First-principles data

Task: estimate the r²SCAN+U result for the (112̄) face of gallium iridium vanadium oxide GaIrV₂O₈ (No. 12) (on: cation).
Answer: H₂O adsorption energy (ΔE_ads) at a cationic metal or metalloid center -1.45 eV, NH₃ adsorption energy (ΔE_ads) at a cationic metal or metalloid center -2.39 eV and cation-site adsorption energy of H₂O relative to that of NH₃ 0.94 eV

Q: What does r²SCAN give for Pa₂O₄F (No. 166)?
A: The largest site-resolved magnetic moment is 0.38 μ_B, the saturation magnetization is 0.00 T, the magnitude of the spin polarization at the Fermi level is 0.00 % and the ferromagnetic stabilization energy relative to the lowest competing magnetic order is -16 meV per magnetic atom.

Q: What does r²SCAN give for ScNi₃Cu₂ intermetallic (No. 198)?
A: The cell volume per atom is 12.5 Å³ per atom.

Q: What does r²SCAN+rVV10 give for the bismuth tin oxide Bi₃SnO₇ (No. 20)?
A: The cell volume per atom is 14.5 Å³ per atom.

Q: What does r²SCAN give for Pd₇InBi₁₃ intermetallic (No. 146)?
A: The formation enthalpy is -0.22 eV per atom.

Task: estimate the r²SCAN+rVV10 result for a neutral Sb vacancy defect (Vac_{Sb}) in RbSbS₃ (No. 29).
Answer: total magnetic moment change ΔM upon vacancy formation 1 μ_B

Task: estimate the r²SCAN result for NbS₂Br₂ (No. 12).
Answer: compression modulus 18 GPa

Task: estimate the r²SCAN+U+rVV10 result for the potassium copper tin oxide K₂Cu₇Sn₂O₁₂ (No. 12).
Answer: total magnetic moment per atom 0.00 μB per atom

Task: estimate the r²SCAN result for the (001) face of B19 WIr.
Answer: specific surface energy 2.69 J m⁻²

Task: estimate the r²SCAN+rVV10 result for the sodium silicide NaSi (No. 137).
Answer: formation enthalpy -0.05 eV per atom

Q: What does r²SCAN give for the palladium aluminum fluoride PdAl₄F₁₅ (No. 5)?
A: The mass per unit volume is 3.77 g/cm3, the signed distance to the hull of all other phases (positive above) is 39 meV/atom and the E_coh is 4.94 eV per atom.

Task: estimate the r²SCAN result for PdBe intermetallic (No. 62).
Answer: formation enthalpy -0.58 eV per atom

Q: What does r²SCAN give for Ta₇Ni₁₈Pd₃ intermetallic (No. 11)?
A: The formation enthalpy is -0.33 eV per atom.

Task: estimate the r²SCAN+rVV10 result for LiAgCdSiS4 (I-4).
Answer: formation enthalpy -0.85 eV per atom

Q: What does r²SCAN+rVV10 give for CaSnF6 (P-31c)?
A: The formation enthalpy is -3.35 eV per atom.

Q: What does r²SCAN give for Y₂O₂(CO₃) (No. 15)?
A: The mass per unit volume is 4.62 g/cm3, the signed distance to the hull of all other phases (positive above) is -58 meV/atom and the E_coh is 6.85 eV per atom.